Simulation summary

We ran r²SCAN+rVV10 on rev-vdW-DF2 geometries on an ordered monolayer of the amine C12H27N (R-NH2 → RNH2*, R = dodecyl) on uncovered (110) surface of GeO₂ with the rutile structure (3.74 molecules/nm², 2 per cell) (remark: this kind of calculation missed its lab check; sensitive to the slab's thickness; such changes were mostly too negative) and found that its work function change upon coating (vacuum level shift, no band bending) is -3.31 eV.
We ran rev-vdW-DF2 on Zr(CH₃)F₃ on Al-terminated D0₂₃-ZrAl₃(110) (remark: this method missed its lab check) and found that its ΔE_form (ref. Zr(s), CH₄(g), HF(g), H₂(g)) is -6.28 eV.
When an O vacancy near the interface of Al2SiO5 on GaN(0001) (0.8 Å into the amorphous Al2SiO5 from interface 1, the Ga face, (0001), of GaN against Al2SiO5, total charge +2, reaction: H in the O vacancy + H on a nearby anion → the vacancy + H2) is calculated with HSE06 (remark: one path at one site in one model; not checked against measurements), the reverse barrier is 0.42 eV.
We ran HSE06 on r²SCAN geometries on an In atom (neighbours O at 2.04, 2.15, 2.16, 2.21 and 2.24 Å; nearest metal Zn at 3.15 Å; 2.49 Å from the defect) at an O vacancy (charge +2; the missing O was bonded to 3 In and 1 Zn; nearest metals Zn at 2.0 Å, In at 2.4 Å, In at 2.5 Å, In at 2.6 Å and In at 3.3 Å) in amorphous In-Zn oxide (In:Zn = 2:1) (remark: such values missed their lab check, which had only other elements; a learned potential made the glass) and found that its ¹¹⁵In NQCC (C_Q) is -184 MHz and its EFG asymmetry parameter η is 0.35.
When an O atom (bonded to 1 Ga and 2 Zn; 3.53 Å from the defect) at an O vacancy holding one H (charge -1; as H on metal; the missing O was bonded to 2 Ga and 1 Zn; nearest metals Ga at 1.4 Å, Ga at 1.6 Å, Zn at 1.7 Å, Zn at 3.2 Å and Zn at 3.3 Å) in amorphous Ga-Zn oxide (Ga:Zn = 1:5) is calculated with r2SCAN (remark: such values missed their lab check; a learned potential made the glass; it may ionize in a larger cell; metals trap two of the electrons, and in HSE06 such forms are almost never as stable as charge +1), the NQCC C_Q for ¹⁷O is 5.26 MHz and the EFG asymmetry parameter η is 0.28.
We ran r²SCAN ΔSCF on r²SCAN+rVV10 geometries on a C atom (bonded to 3 H and O) of intact adsorbed SiMe3(OMe) on pristine (101) facet of anatase TiO₂ (adsorbed at an areal density of 0.86/nm²) (remark: its lab check passed, but had no case like this) and found that its C 1s BE (vs. E_vac of the adsorbate-free surface, one-point calibration to experiment) is 291.99 eV.
We ran PBE0-D3(BJ)//ωB97X-D3(BJ) on the gas-phase proton-transfer reaction InClI₂ + HI → InI₃ + HCl and found that its molar reaction enthalpy ΔrH at T = 298 K is -31.7 kJ mol⁻¹.
We ran HSE06-D3(BJ)//r²SCAN+rVV10 with a ωB97M-V cluster correction on the etch step (*Ge)(*Si)(*SiF)GeF + F(g) → (*Ge)(*Si)GeF2 + *SiF• (F• breaking the Ge-Si dimer bond, from the Ge side) on F-terminated Si₀.₅Ge₀.₅(100)-(2×1) surface with one F per dimer atom (at a site where one Ge atom starts bonded to F at 1.74, Si at 2.40, Si at 2.47, Ge at 2.44 Å, 1.22 nm² cell) (remark: r2SCAN+rVV10 missed its lab check on barriers; a barrierless path may exist; a lower path may exist; any barrier to the etchant's arrival is left out; its electronic state is in doubt; one random arrangement of the alloy; semilocal DFT tends to lower or remove radicals' barriers; the saddle covers only a later part of the step) and found that its saddle-point energy relative to the separated reactants is -2.48 eV.
When wurtzite-type Zn₀.₆₇Mg₀.₃₃O containing 2.08 at.% substitutional sulfur on an anion basis (zero stress, one Zn₃₂Mg₁₆O₄₇S special quasirandom structure (SQS)) is calculated with r²SCAN+rVV10, the mean u parameter is 0.3833.
We ran PBEsol on r²SCAN geometries on an interstitial Mo atom in low-density a-SiO₂ (q = +1 e, averaged over the simulation cells) (remark: not checked against measurements; the glass is a bond-switching model) and found that its energy barrier to migrate 10 Å from the most stable site is 0.83 eV.
We ran binary-encounter-Bethe (BEB) theory on G0W0 levels//ωB97X-D3(BJ) on gaseous GaH2(NHtBu) (name: (tert-butylamido)dihydridogallium) (remark: not checked against measurements) and found that its total cross section for ionization by electron impact at 70 eV is 18.1 Å², its total cross section for ionization by electron impact at 100 eV is 17.6 Å², its total cross section for ionization by electron impact at 200 eV is 14.1 Å², its total cross section for ionization by electron impact at 500 eV is 8.50 Å² and its total cross section for ionization by electron impact at 1000 eV is 5.25 Å².
When a silicon monovacancy near the interface of Si₃N₄ with the (001) face of silicon (in the silicon, 3.8 Å away from interface 1) is calculated with HISS (remark: one site in one model; the defect moves or rebonds away from this site; includes a wider rearrangement of the stack; its rebonding leaves an atom further out short of a bond; the same calculation in HSE06 missed its lab check), the thermodynamic transition level ε(-1/-2) relative to the Si valence band maximum is 1.31 eV.